Computed values

formula & space group & system & method & result \\
\hline
trigonal Al$_3$Ni$_2$ & P-3m1 & vacancy-assisted Fe migration, Ni-site substitutional–vacancy pair, vacancy also on the Ni site & RPBE on r2SCAN geometries & m_Fe at the TS 0.84 Bohr magnetons \\
hexagonal Zr & P6$_3$/mmc & Fe interstitial defect & DFT (r2SCAN) & Fe magnetic moment 0 Bohr magnetons; Ω$_{rel}$ 12.5 Å3; shortest iron-zirconium distance 2.40 Å \\
cubic W & Pm-3n & vacancy-assisted Fe migration, W-site substitutional–vacancy pair, vacancy also on the W site & optB86b-vdW on r2SCAN geometries & Fe magnetic moment in the lowest-energy configuration 1.48 Bohr magnetons \\
cubic TiC & Fm-3m & vacancy-assisted Fe migration, C-site substitutional–vacancy pair, vacancy also on the C site & RPBE on r2SCAN geometries & m_Fe at the TS 0 Bohr magnetons \\
cubic HfC & Fm-3m & Fe diffusing interstitially & PBEsol on r2SCAN geometries & m_Fe at the TS 0.73 Bohr magnetons \\
ZrB2 & P6/mmm & Fe migration by the interstitial mechanism & PBEsol on r2SCAN geometries & Fe magnetic moment in the lowest-energy configuration 0 Bohr magnetons \\
cubic CoSi$_2$ & Fm-3m & Fe on the Si site & PBEsol on r2SCAN geometries & Fe magnetic moment 1.72 Bohr magnetons \\
hexagonal AlTi$_2$N & P6$_3$/mmc & Fe diffusing interstitially & DFT (r2SCAN) & Fe magnetic moment in the lowest-energy configuration 2.07 Bohr magnetons; defect-induced volume change upon relaxation, lowest-energy state 9.6 Å3; shortest Fe-Al distance in the lowest-energy state 2.20 Å; shortest Fe-Ti distance in the lowest-energy state 2.55 Å \\